Within detailed balance with unit sticking on r2SCAN+rVV10//rev-vdW-DF2, CH3N(CH3)CHCHN(CH3)CH3 on Ni-terminated δ-Ni2Si(100), axes b < a < c (remark: the same calculation in rev-vdW-DF2 missed its lab check on binding energies) is found to have a log10 k_des (s⁻¹) at 200 °C of -9.5, a log10 k_des (s⁻¹) at 300 °C of -4.6 and a log10 k_des (s⁻¹) at 400 °C of -1.1.

An O atom (neighbours Zn at 1.86 Å (which has 3 O), In at 2.03 Å (4 O), In at 2.19 Å (6 O); 2.82 Å from the defect) at an O vacancy (charge +2; the missing O was bonded to 2 In and 1 Ga; nearest metals In at 2.4 Å, In at 2.5 Å, Ga at 2.9 Å, Ga at 3.0 Å and Zn at 3.1 Å) in low-density a-InGaZnO4 (ρ = 5.53 g/cm³) was studied in HSE06 ΔSCF on r2SCAN geometries (remark: not checked against measurements; a learned potential made the glass; without the cell's charged background, about 0.2 eV higher per unit of positive charge), where its ΔE_B(O 1s) with respect to the pristine-film O average equals 0.44 eV.

The reaction Mo(NtBu)2(NMe2)2 → Mo(NtBu)2(NMe2)* + NMe2* (Mo(NtBu)2(NMe2)2 = bis(tert-butylimido)bis(dimethylamido)molybdenum) at a full inhibitor layer of ethanol (bound by EtOH → C2H5O* + ½ H2; 6.7 per nm²), less one molecule per cell, on clean tungsten (110) surface (10 Pa gas pressure, 1.48 nm² cell) was studied in transition-state theory on optB88-vdW//r2SCAN+rVV10 (remark: not checked against measurements; a product has no bond to the surface, and might desorb; its electronic state is in doubt; the product can fall back, so it assumes a further step that takes 1 s; the reference layer relaxed to a lower form; with estimated vibrations), where its log10(net TOF / s⁻¹) at 150 °C, without competing reactions equals -30.3, its log10(net TOF / s⁻¹) at 250 °C, without competing reactions equals -25.8 and its log10(net TOF / s⁻¹) at 350 °C, without competing reactions equals -23.7.

Within PBE0-D3(BJ)/SMD//B3LYP-D4 with 12 explicit outer waters, the aqueous equilibrium [Ru(H2O)6]³⁺ + C3H2O4²⁻ ⇌ [Ru(C3H2O4)(H2O)4]⁺ + 2 H2O (ligand, in any protonation state: malonate) (remark: the same calculation in ωB97M-V/SMD missed its lab check; the method's mean absolute error on like measurements is 2.2 log units) is found to have a log10 K_assoc at T = 25 °C of 14.3.

anti-post-perovskite V3PN (crystal structure from r2SCAN, cell edges a, c, b in order of increasing length) was studied in HSE06 + Boltzmann transport with a constant mean free path (remark: the same calculation in r2SCAN missed its lab check), where its apparent carrier concentration from the magnitude of the mean Hall coefficient at 295 K equals 1.80 ×10²² cm⁻³ and its ratio of Hall mobility to mean free path (in nm) at 295 K equals 2.45 cm²/(V s).

Reacted octafluorocyclobutane (split into C4F6 (with no bond to the surface) and 2 × F (on Si)) on pristine (010) facet of Pnma NiSi (smallest lattice constant b) (0.89 nm⁻² coverage) was studied in r2SCAN on r2SCAN+rVV10 geometries (remark: the thin slab distorts; the surface is metastable, as it has a lower form; other products may be lower), where its WF after adsorption equals 4.91 eV.

A Sb dopant on a Zr site (SbZr) in monoclinic zirconia (charge +1, atom: Zr with 7 O at 2.04 to 2.26 Å, 3.9 Å from the defect) was studied in HSE06 ΔSCF on r2SCAN geometries (remark: such values missed their lab check, which had only other elements), where its ΔBE(Zr 3d) vs. defect-free bulk equals 0.35 eV.

the surface reaction MoBr4_ads + Si_ads → MoBr3_ads + SiBr_ads on Si-terminated tetragonal MoSi2(112) was studied in RPBE//rev-vdW-DF2 (remark: this method puts whole depositions too far uphill; the surface itself rearranges), where its Δ_rE for separately adsorbed species equals -1.60 eV.

Within transition-state theory on optB88-vdW//r2SCAN+rVV10, the reaction O-H* + Ru(PhEt)(Et-chd) → O-Ru(PhEt)(Et-chd·H)* (Ru(PhEt)(Et-chd) = (1-ethyl-1,4-cyclohexadiene)(ethylbenzene)ruthenium) at a full inhibitor layer of butylphosphonic acid (bound by BuPO3H2 + OH* → PC4H10O3* + H2O; 3.4 per nm²) on amorphous SiO2 film surface with an areal OH density of 4.1/nm² (10 Pa gas pressure, 1.45 nm² cell) (remark: not checked against measurements; a structure isn't fully relaxed; from a constrained structure, not a true saddle; one patch of a glass that a learned potential made; the final products' energy is unknown; the slab has a lower form; with estimated vibrations) is found to have a log10(net TOF / s⁻¹) at 150 °C, without competing reactions of -65.5, a log10(net TOF / s⁻¹) at 250 °C, without competing reactions of -53.4 and a log10(net TOF / s⁻¹) at 350 °C, without competing reactions of -45.2.

Within r²SCAN, a defect pair of the H interstitial and the O interstitial (H_i–O_i) in beta-silicon nitride (charge +1, C1 symmetry, atom: the defect's H, with 1 O as neighbours) is found to have an on-site IFC along the stiffest principal axis (rest of the lattice fixed) of 42.2 eV/Å², a middle eigenvalue of the on-site force-constant matrix with all other atoms held fixed of 6.05 eV/Å², a smallest eigenvalue of the on-site force-constant matrix with all other atoms held fixed of 1.01 eV/Å² and an E_ZP(H) − E_ZP(D) in the harmonic approximation of 91 meV.

Within RPBE ΔSCF on r2SCAN+rVV10 geometries, an O atom (bonded to Ru, and to Ru of the surface; one of 2 alike) of intact adsorbed RuO4 on Ru(0001), with a full layer of H in fcc hollows (coverage 0.99 per nm²) (remark: its lab check passed, but had no case like this; at best metastable, as a reacted form is lower) is found to have an O 1s binding energy (referenced to the Fermi level, calibrated to one measured line) of 529.51 eV.

an isolated As⁰–Tl⁰ atom pair (lowest-energy electronic solution found, classical scattering integral over the repulsive part of the pair potential, energy as E_CM) was studied in scalar-relativistic ωB97M-V (remark: not checked against measurements), where its momentum transfer cross-section σ_mt at a collision energy of 100 eV equals 4.92 Å², its momentum transfer cross-section σ_mt at a collision energy of 300 eV equals 3.22 Å², its momentum transfer cross-section σ_mt at a collision energy of 1000 eV equals 1.85 Å² and its momentum transfer cross-section σ_mt at a collision energy of 3000 eV equals 1.02 Å².